DFT results

SiH2N(C(CH3)(NCH(CH3)2))(CH(CH3)2)* decomposition to SiH2* and iPr-amd* on CoSi(100) with Co/Si termination, iPr-amd: N,N'-diisopropylacetamidinate by rev-vdW-DF2 => N-Si distance in the transition state (breaking bond) 2.33 Å, magnitude of the transition state's imaginary frequency (rigid slab) 76 cm-1, net Bader charge on the adsorbate in the transition state -0.30 e, zero-point correction to the forward barrier -0.05 eV
the reaction SiF2N(CH3)2* → N(CH3)2* + SiF2* on Si-terminated CoSi2(111) by rev-vdW-DF2 => N-Si distance in the transition state (breaking bond) 2.92 Å, magnitude of the transition state's imaginary frequency (rigid slab) 86 cm-1, net Bader charge on the adsorbate in the transition state -0.56 e, zero-point correction to the forward barrier -0.06 eV
the reaction SiH3N(CH3)2* → N(CH3)2* + SiH3* on Ni-terminated δ-Ni2Si(100) (axes b < a < c) by rev-vdW-DF2 (remark: it probably has a faster way to split) => N-Si distance in the transition state (breaking bond) 2.17 Å, magnitude of the transition state's imaginary frequency (rigid slab) 208 cm-1, net Bader charge on the adsorbate in the transition state -0.16 e, zero-point correction to the forward barrier 0.00 eV
*SiH3N(C(CH3)(NCH3))(CH3) → *Me-amd + *SiH3 over Cu(111), Me-amd: N,N'-dimethylacetamidinate by rev-vdW-DF2 (remark: it probably has a faster way to split) => N-Si distance in the transition state (breaking bond) 2.47 Å, magnitude of the transition state's imaginary frequency (rigid slab) 244 cm-1, net Bader charge on the adsorbate in the transition state -0.35 e, zero-point correction to the forward barrier -0.03 eV
the reaction SiBrN(CH3)2* → N(CH3)2* + SiBr* on Si-terminated tetragonal WSi2(112) by rev-vdW-DF2 => N-Si distance in the transition state (breaking bond) 2.50 Å, magnitude of the transition state's imaginary frequency (rigid slab) 42 cm-1, net Bader charge on the adsorbate in the transition state -0.76 e, zero-point correction to the forward barrier -0.04 eV
bond scission of adsorbed SiF2N(CH3)2 that gives N(CH3)2* and SiF2* on the Si-terminated (10-12) surface of TaSi2 by rev-vdW-DF2 => N-Si distance in the transition state (breaking bond) 3.09 Å, magnitude of the transition state's imaginary frequency (rigid slab) 50 cm-1, net Bader charge on the adsorbate in the transition state -0.86 e, zero-point correction to the forward barrier -0.06 eV
reaction SiFN(CH3)2* → N(CH3)2* + SiF* on Si-terminated IrSi(011) (axes b < a < c) by rev-vdW-DF2 => N-Si distance in the transition state (breaking bond) 2.65 Å, magnitude of the transition state's imaginary frequency (rigid slab) 152 cm-1, net Bader charge on the adsorbate in the transition state 0.15 e, zero-point correction to the forward barrier -0.06 eV
the reaction Si(CH3)(N(C(CH3)(NCH3))(CH3))* → Me-amd* + SiCH3* on Ni(111), Me-amd: N,N'-dimethylacetamidinate by rev-vdW-DF2 => N-Si distance in the transition state (breaking bond) 2.49 Å, magnitude of the transition state's imaginary frequency (rigid slab) 148 cm-1, net Bader charge on the adsorbate in the transition state 0.28 e, zero-point correction to the forward barrier -0.03 eV
bond scission of adsorbed SiF3N(CH3)2 that gives N(CH3)2* and SiF3* on the Si-terminated (110) surface of Mo3Si by rev-vdW-DF2 (remark: DFT didn't follow the whole path) => N-Si distance in the transition state (breaking bond) 1.87 Å, magnitude of the transition state's imaginary frequency (rigid slab) 70 cm-1, net Bader charge on the adsorbate in the transition state -0.45 e, zero-point correction to the forward barrier -0.01 eV
elementary step *SiN → *N + *Si on Rh(111) by rev-vdW-DF2 => N-Si distance in the transition state (breaking bond) 2.22 Å, magnitude of the transition state's imaginary frequency (rigid slab) 175 cm-1, net Bader charge on the adsorbate in the transition state 0.03 e, zero-point correction to the forward barrier -0.01 eV
SiN* ⟶ N* + Si* dissociation on the Si-terminated (111) facet of NiSi2 by rev-vdW-DF2 (remark: the surface itself rearranges) => N-Si distance in the transition state (breaking bond) 2.36 Å, magnitude of the transition state's imaginary frequency (rigid slab) 127 cm-1, net Bader charge on the adsorbate in the transition state -1.51 e, zero-point correction to the forward barrier -0.02 eV
SiHN(CH3)2* → N(CH3)2* + SiH* over the Si-terminated (011) facet of RhSi (MnP-type structure, b < a < c) by rev-vdW-DF2 => N-Si distance in the transition state (breaking bond) 2.65 Å, magnitude of the transition state's imaginary frequency (rigid slab) 126 cm-1, net Bader charge on the adsorbate in the transition state -0.04 e, zero-point correction to the forward barrier -0.06 eV